Calculated properties

Formula  System  Method  Remark  Result
perovskite SrTiO3 with 2 Er substituting for Ti and 1 O vacancy per 4 formula units  lowest-energy configuration found, zero stress, space group Pm  GGA-PBEsol  not checked against measurements  lowest zone-center optical phonon (19-atom cell, no LO-TO splitting) 54 cm-1; highest zone-center optical phonon (19-atom cell, no LO-TO splitting) 774 cm-1
rutile-phase TiO2  coherent (101) epilayer on IrO2 substrate, SG P21/c  GGA-PBEsol  not checked against measurements  lowest zone-center optical phonon (24-atom cell, no LO-TO splitting) 33 cm-1; highest zone-center optical phonon (24-atom cell, no LO-TO splitting) 808 cm-1